Simulation summary

r²SCAN run on strontium vanadium oxide Sr3V2O8 (space group R-3m), (10-10) plane strained biaxially by +1% (remark: doubtful) finished: electron band mass = 2.20 m_0